Computed values

crystal	symmetry	system	functional	remark	result
Al3B2As5	Cm	neutral boron vacancy, 30-atom supercell, referenced to the pure elements	vdW-DF-cx	doubtful: it includes the strain energy of another functional's geometry	energy of formation 1.5 eV
ZrTiN2	I41/amd	(001) surface, 6.6 Å film	r2SCAN	-	average nearest-neighbor distance ⟨dNN⟩ 2.140 Å; slab thickness between the outermost nuclei 4.620 Å; separation of the closest pair of atoms 2.016 Å
Pd5Hf3	P4/mmm	(110) facet, 12.0 Å thin film	HSE06	-	density of electronic states g(E) within roughly 0.2 eV on either side of the Fermi level 0.390 states/eV per atom
Mn2NbHf	P4/mmm	(110) facet, 8.7 Å thin film	MVS	-	density of electronic states g(E) within roughly 0.2 eV on either side of the Fermi level 0.743 states/eV per atom; spin polarization near EF -27.57 %; maximum local spin moment 3.001 μB
Sn2IrZr6	P-62m	gallium replacing tin, sublattice concentration 1/6	N12	doubtful: it includes the strain energy of another functional's geometry	ΔE_sub 0.4 eV
PdCo6	I4/mmm	(100) facet, 5.1 Å thin film	r2SCAN+rVV10	doubtful: the cells may differ in a second way, such as a distortion that only some of them made, so their differences needn't come from the stated change	workfunction 4.6 eV
SnPbMgS3	P3m1	-	SCAN+rVV10	doubtful: the gap is so narrow that the bands may be inverted	hole effective mass (harmonic mean over directions) 0.221 m₀
Ba3MnSn2O9	P-3m1	-	SOGGA	-	theoretical maximum gap around the Fermi energy 0.641 eV; theoretical energy gap between occupied and unoccupied states 0.641 eV
ordered ReSe0.5Te1.5	P-1	freestanding sheet, 2-layer	HSE06+D3	-	theoretical minimum direct band gap 1.649 eV
LaCs3I6	P42/m	potassium replacing cesium (next to 2 Cs and 8 I), sublattice concentration 1/12	HSE06	-	lattice parameter a 10.75 Å; lattice parameter c 8.901 Å; ⟨d⟩ from the doped site to its 10 NNs 3.997 Å; per-atom volume change ΔV/V0 -0.843 %
Nb2CN	P3m1	(11-20) facet, 6.2 Å thin film	HSE06	-	workfunction 3.8 eV
SrPt2In2	C2/m	(010) surface, 8.8 Å film	BEEF-vdW	-	density of electronic states g(E) within roughly 0.2 eV on either side of the Fermi level 0.539 states/eV per atom
ordered Na0.75Li0.25O	Cm	-	r2SCAN	doubtful	hole effective mass (harmonic mean over directions) 4.034 m₀
dimolybdenum carbide	P-31m	copper replacing molybdenum, sublattice concentration 1/18	PBEsol	-	density of electronic states g(E) within roughly 0.4 eV on either side of the Fermi level 0.577 states/eV per atom
ordered InSe0.75S0.25	Pmm2	germanium replacing indium (site 4 of 4), sublattice concentration 1/16	rVV10	doubtful: the moment doesn't fit the electron count, so bands are partly filled on this k-mesh	net spin magnetic moment per cell 0.743 μB; maximum local spin moment 0.081 μB
Ba6ZrS8	Fm-3m	P substituting for S (5-fold site), 1 in 16	r2SCAN	-	lattice parameter a 12.60 Å; average distance from the dopant site to its nearest neighbor 2.668 Å; per-atom volume change ΔV/V0 0.526 %